crystal & symmetry & system & method & density of states N(E) averaged over approximately E$_{F}$ ± 0.4 eV [states/eV per atom] \\
\hline
Al$_{4}$Ir$_{5}$Hf & P4/mmm & Ru-for-Ir substitution (RuIr) (13-fold site), substituted fraction x = 1/20 & GGA-PBEsol & 0.232 \\